DFT results

gaseous Al(MeCp)Me, name: methyl(methylcyclopentadienyl)aluminium by binary-encounter-Bethe (BEB) theory on Hartree-Fock orbitals with an ωB97M-V threshold (remark: not checked against measurements) => total electron ionization cross section at 8 eV 0.674 Å², total electron ionization cross section at 10 eV 1.51 Å², total electron ionization cross section at 12 eV 2.71 Å², total electron ionization cross section at 15 eV 4.63 Å², total electron ionization cross section at 20 eV 8.79 Å², total electron ionization cross section at 30 eV 14.7 Å²
gaseous InMe(OEt), name: ethoxo(methyl)indium by binary-encounter-Bethe (BEB) theory on Hartree-Fock orbitals with an ωB97M-V threshold (remark: not checked against measurements) => total electron ionization cross section at 8 eV 0.0830 Å², total electron ionization cross section at 10 eV 0.394 Å², total electron ionization cross section at 12 eV 0.922 Å², total electron ionization cross section at 15 eV 2.13 Å², total electron ionization cross section at 20 eV 5.07 Å², total electron ionization cross section at 30 eV 9.28 Å²
gaseous Zr(OMe)2, name: dimethoxozirconium by binary-encounter-Bethe (BEB) theory on Hartree-Fock orbitals with an ωB97M-V threshold (remark: not checked against measurements; Hartree-Fock's electronic state may differ from DFT's; a ground state's spin is unsure; spin-contaminated) => total electron ionization cross section at 8 eV 1.18 Å², total electron ionization cross section at 10 eV 2.18 Å², total electron ionization cross section at 12 eV 2.94 Å², total electron ionization cross section at 15 eV 4.42 Å², total electron ionization cross section at 20 eV 6.95 Å², total electron ionization cross section at 30 eV 10.7 Å²
gaseous GeMe2Cl, name: chlorodimethylgermanium by binary-encounter-Bethe (BEB) theory on Hartree-Fock orbitals with an ωB97M-V threshold (remark: not checked against measurements) => total electron ionization cross section at 8 eV 0.00256 Å², total electron ionization cross section at 10 eV 0.311 Å², total electron ionization cross section at 12 eV 0.676 Å², total electron ionization cross section at 15 eV 1.99 Å², total electron ionization cross section at 20 eV 4.93 Å², total electron ionization cross section at 30 eV 8.96 Å²
gaseous W(OMe), name: methoxotungsten by binary-encounter-Bethe (BEB) theory on Hartree-Fock orbitals with an ωB97M-V threshold (remark: not checked against measurements; Hartree-Fock's electronic state may differ from DFT's; a ground state's spin is unsure) => total electron ionization cross section at 8 eV 0.200 Å², total electron ionization cross section at 10 eV 0.859 Å², total electron ionization cross section at 12 eV 1.73 Å², total electron ionization cross section at 15 eV 3.05 Å², total electron ionization cross section at 20 eV 5.03 Å², total electron ionization cross section at 30 eV 7.66 Å²
gaseous AlMe(OAc), name: (acetato)(methyl)aluminium by binary-encounter-Bethe (BEB) theory on Hartree-Fock orbitals with an ωB97M-V threshold (remark: not checked against measurements) => total electron ionization cross section at 8 eV 0.273 Å², total electron ionization cross section at 10 eV 0.744 Å², total electron ionization cross section at 12 eV 1.17 Å², total electron ionization cross section at 15 eV 2.06 Å², total electron ionization cross section at 20 eV 4.47 Å², total electron ionization cross section at 30 eV 8.33 Å²
gaseous IrCp(CO)(NH3), name: ammine(carbonyl)(cyclopentadienyl)iridium by binary-encounter-Bethe (BEB) theory on Hartree-Fock orbitals with an ωB97M-V threshold (remark: not checked against measurements; Hartree-Fock's electronic state may differ from DFT's) => total electron ionization cross section at 8 eV 0.630 Å², total electron ionization cross section at 10 eV 1.55 Å², total electron ionization cross section at 12 eV 3.09 Å², total electron ionization cross section at 15 eV 5.36 Å², total electron ionization cross section at 20 eV 9.72 Å², total electron ionization cross section at 30 eV 16.6 Å²
gaseous InMe(iPr), name: isopropyl(methyl)indium by binary-encounter-Bethe (BEB) theory on Hartree-Fock orbitals with an ωB97M-V threshold (remark: not checked against measurements) => total electron ionization cross section at 8 eV 0.306 Å², total electron ionization cross section at 10 eV 0.924 Å², total electron ionization cross section at 12 eV 1.63 Å², total electron ionization cross section at 15 eV 3.10 Å², total electron ionization cross section at 20 eV 6.54 Å², total electron ionization cross section at 30 eV 11.2 Å²
gaseous PS, name: phosphorus monosulfide by binary-encounter-Bethe (BEB) theory on Hartree-Fock orbitals with an ωB97M-V threshold (remark: not checked against measurements) => total electron ionization cross section at 8 eV 0.00993 Å², total electron ionization cross section at 10 eV 0.326 Å², total electron ionization cross section at 12 eV 0.717 Å², total electron ionization cross section at 15 eV 1.96 Å², total electron ionization cross section at 20 eV 3.77 Å², total electron ionization cross section at 30 eV 5.92 Å²
gaseous Mo(NtBu), name: (tert-butylimido)molybdenum by binary-encounter-Bethe (BEB) theory on Hartree-Fock orbitals with an ωB97M-V threshold (remark: not checked against measurements; Hartree-Fock's electronic state may differ from DFT's; a ground state's spin is unsure) => total electron ionization cross section at 8 eV 0.965 Å², total electron ionization cross section at 10 eV 1.92 Å², total electron ionization cross section at 12 eV 2.79 Å², total electron ionization cross section at 15 eV 4.38 Å², total electron ionization cross section at 20 eV 7.85 Å², total electron ionization cross section at 30 eV 12.7 Å²
gaseous MoO(NH2), name: amidooxomolybdenum by binary-encounter-Bethe (BEB) theory on Hartree-Fock orbitals with an ωB97M-V threshold (remark: not checked against measurements; Hartree-Fock's electronic state may differ from DFT's) => total electron ionization cross section at 8 eV 0.0425 Å², total electron ionization cross section at 10 eV 0.319 Å², total electron ionization cross section at 12 eV 0.716 Å², total electron ionization cross section at 15 eV 1.61 Å², total electron ionization cross section at 20 eV 3.40 Å², total electron ionization cross section at 30 eV 5.88 Å²
gaseous Ru(tBu-dad), name: (1,4-di-tert-butyl-1,4-diazabutadiene)ruthenium by binary-encounter-Bethe (BEB) theory on Hartree-Fock orbitals with an ωB97M-V threshold (remark: not checked against measurements; its ionization threshold is unsure; Hartree-Fock's electronic state may differ from DFT's; a ground state's spin is unsure) => total electron ionization cross section at 8 eV 0.999 Å², total electron ionization cross section at 10 eV 1.99 Å², total electron ionization cross section at 12 eV 3.23 Å², total electron ionization cross section at 15 eV 6.29 Å², total electron ionization cross section at 20 eV 13.7 Å², total electron ionization cross section at 30 eV 24.6 Å²
gaseous Ta(OMe), name: methoxotantalum by binary-encounter-Bethe (BEB) theory on Hartree-Fock orbitals with an ωB97M-V threshold (remark: not checked against measurements; Hartree-Fock's electronic state may differ from DFT's) => total electron ionization cross section at 8 eV 0.416 Å², total electron ionization cross section at 10 eV 1.53 Å², total electron ionization cross section at 12 eV 2.59 Å², total electron ionization cross section at 15 eV 3.99 Å², total electron ionization cross section at 20 eV 5.93 Å², total electron ionization cross section at 30 eV 8.40 Å²
gaseous SiMe3(Me-amd), name: (N,N'-dimethylacetamidinato)trimethylsilane by binary-encounter-Bethe (BEB) theory on Hartree-Fock orbitals with an ωB97M-V threshold (remark: not checked against measurements) => total electron ionization cross section at 8 eV 0.0364 Å², total electron ionization cross section at 10 eV 0.434 Å², total electron ionization cross section at 12 eV 1.11 Å², total electron ionization cross section at 15 eV 3.01 Å², total electron ionization cross section at 20 eV 8.69 Å², total electron ionization cross section at 30 eV 17.2 Å²
gaseous Mn(CO)2, name: dicarbonylmanganese by binary-encounter-Bethe (BEB) theory on Hartree-Fock orbitals with an ωB97M-V threshold (remark: not checked against measurements; Hartree-Fock's electronic state may differ from DFT's) => total electron ionization cross section at 8 eV 0.386 Å², total electron ionization cross section at 10 eV 0.928 Å², total electron ionization cross section at 12 eV 1.38 Å², total electron ionization cross section at 15 eV 1.92 Å², total electron ionization cross section at 20 eV 3.30 Å², total electron ionization cross section at 30 eV 5.87 Å²
gaseous ZnCl(NiPr2), name: chloro(diisopropylamido)zinc by binary-encounter-Bethe (BEB) theory on Hartree-Fock orbitals with an ωB97M-V threshold (remark: not checked against measurements) => total electron ionization cross section at 8 eV 0.0405 Å², total electron ionization cross section at 10 eV 0.425 Å², total electron ionization cross section at 12 eV 0.812 Å², total electron ionization cross section at 15 eV 2.72 Å², total electron ionization cross section at 20 eV 7.68 Å², total electron ionization cross section at 30 eV 15.1 Å²